## MnP-type NiSi with Ru substituted on Ni sites at the (101) twin boundary, replacing Ni at the most open boundary site, coverage of one solute atom per 1.01 nm²
DFT (r2SCAN) results
remark: not checked against measurements
impurity segregation energy with respect to a substitutional lattice site in bulk NiSi (negative if bound): 0.32 eV

## wurtzite GaN in P63mc, Ca on Ga's site next to Fe on Ga's site, charge 0, spin 2, about Cs symmetry, nucleus: Ga with 4 N at 1.94 to 1.98 Å, 3.17 Å from the atom with the most spin
hybrid DFT (HSE06) results
⁶⁹Ga quadrupole coupling constant: 9.85 MHz
EFG asymmetry (V_xx − V_yy)/V_zz: 0.19
net unpaired spin inside the atomic Voronoi polyhedron: 0.010 electrons
local s-channel spin population (PAW-sphere projection): 0.002 electrons
net p-electron spin within the atom's projector augmented-wave sphere: 0.005 electrons
integrated d spin density inside the atomic PAW sphere: 0.003 electrons

## bare β-Mo2N(001), ordered monolayer of the carboxylic acid C5H10O2 (R-COOH → RCOO* + ½ H2, R = butyl), 5.54 molecules per nm², 1 per cell
r2SCAN+rVV10 on rev-vdW-DF2 geometries results
remark: not checked against measurements; r2SCAN+rVV10's magnetism here may be an artefact
surface work function prior to functionalisation: 3.81 eV

## GaN cluster model Ga(OH)F(H₂O)-NHGa(OH)₂(H₂O) in the intermediate state of its Ga–N bond-breaking reaction with HF in water, 3 further explicit waters, etchant at 1 mol/L, a path on which the metal first binds the new group; at this point: with the bond whole and a new group other than water on the metal
B3LYP-D4/C-PCM results
r(Ga–N_leaving): 2.029 angstrom

## wurtzite ZnO in P63mc, Li on Zn's site next to Na on Zn's site, charge -1, spin 1/2, about C1 symmetry, nucleus: Zn with 4 O at 1.95 to 1.99 Å, 4.7 Å from the atom with the most spin
hybrid DFT (HSE06) results
⁶⁷Zn quadrupolar coupling constant C_Q: -5.74 MHz
EFG asymmetry (V_xx − V_yy)/V_zz: 0.50
net unpaired spin inside the atomic Voronoi polyhedron: 0.004 electrons
net p-electron spin within the atom's projector augmented-wave sphere: 0.002 electrons
integrated d spin density inside the atomic PAW sphere: 0.003 electrons

## CSi in F4̄3m, #216, N_Si at the Si core of the 30° Shockley partial dislocation, Burgers vector 1/6⟨112⟩, line along ⟨110⟩, glide plane (111), core structure: glide set, with its core atoms paired along the line, one defect per 12.3 Å of line
dielectric-dependent r2SCAN hybrid on r2SCAN geometries results
remark: the same calculation in r2SCAN missed its lab check in Si
E_b to the dislocation (q = +1, E_b > 0 attractive): 3.00 eV

## rhombohedral LaAlO3 in R-3c, interstitial N
DFT (r2SCAN) results
remark: the guest may have taken a host atom's site
nitrogen Bader net charge at a total defect charge of -3: -2.01 e

## cleavage of the Si-N bond in SiF₃-NHSi(NH₂)₃ (a Si3N4 model cluster) by aqueous F⁻, 3 additional explicit water molecules, 1 M etchant, associative mechanism
ωB97M-V/SMD//B3LYP-D4 results
remark: this method missed its lab check
ΔE_el(separated reactants → reactant complex): -46.9 kJ mol⁻¹
electronic energy ΔE of the first TS (formation of the silicon-fluorine bond) with the isolated reactants as zero: -33.1 kJ mol⁻¹
electronic energy of adduct IM1 with respect to the separated reactants: -103.2 kJ mol⁻¹
electronic energy of transition state 2, where the silicon–oxygen bond forms, relative to infinitely separated reactants: -67.8 kJ mol⁻¹
electronic energy change on forming the second intermediate (an adduct) from the isolated reactants: -77.2 kJ mol⁻¹
electronic energy of TS3 (H transfer) relative to the separated reactants: -69.5 kJ mol⁻¹

## clean Ir(111), band of the umbrella of CH3 bonded to Ir (one mode per cell) at the reacting site after the step GaMe3 → GaMe2* + Me*, in-plane cell area of 1.0 nm²
rev-vdW-DF2 results
remark: such values missed their lab check in r2SCAN+rVV10; the product may have lower forms
harmonic frequency: 1168 cm⁻¹

## amorphous phase of La₂Si₂O₇, reaction Si-O + H2 → Si-H + H-O of one molecule with one Si-O bond, mean value for 3 representative bonds
rev-vdW-DF2 on r2SCAN+rVV10 geometries results
remark: barely checked against measurements; a learned potential made the glass; probably about 0.2 eV too low, to judge by coupled cluster on molecules; the search is unsure in glasses with a metal; at some sites the attacked bond doesn't fully break
relative TS energy ΔE_TS (w.r.t. the gas-phase reactant and guest-free glass): 2.49 eV

## gaseous SeCl(NCO), name: chloro(isocyanato)selenium
G0W0@ωB97X-D3(BJ)//ωB97X-D3(BJ) results
electron binding energy of occupied level 1, numbered downward from the highest with degenerate levels taken together: 9.2 eV
electron binding energy of occupied level 2, numbered downward from the highest with degenerate levels taken together: 12.1 eV
electron binding energy of occupied level 3, numbered downward from the highest with degenerate levels taken together: 12.8 eV
electron binding energy of occupied level 4, numbered downward from the highest with degenerate levels taken together: 13.5 eV
electron binding energy of occupied level 5, numbered downward from the highest with degenerate levels taken together: 14.0 eV
electron binding energy of occupied level 6, numbered downward from the highest with degenerate levels taken together: 16.5 eV

## (101) surface of α-cristobalite SiO₂ with 4.9 Q³ silanols/nm², band of the Si-O stretch of O bonded to Mg and Si (one mode per cell) at the reacting site after the step Mg-O-H* + HfCl4 → Mg-O-HfCl3* + HCl (earlier: MgCp2 binds at O-H and loses Cp as CpH, then H2O replaces the grafted group's Cp with OH, releasing CpH), in-plane cell area of 1.6 nm²
rev-vdW-DF2 results
remark: the product may have lower forms
average interatomic distance in the bonds that stretch: 1.582 angstrom